Computed values

At the PBE level, Au substituting for Pb in α-PbF2 (Pnma) (1 in 8) shows a substitution energy of 5.07 eV.
At the PBE level, the (11-20) surface of alpha-Ti (P63/mmc) (7.3 Å film) (remark: doubtful) shows a density of states within about 0.2 eV of the Fermi level of 1.128 states/eV per atom.
At the PBE+D3(BJ) level, a two-dimensional structure of BiSbI<sub>6</sub> (R3) (2 layers) shows an electron affinity of 3.92 eV.
According to mBJ, a neutral H interstitial in graphite (C) (P63/mmc) (36-atom cell) has a net spin moment of the cell of 1 μB and a largest spin moment on one atom of 0.217 μB.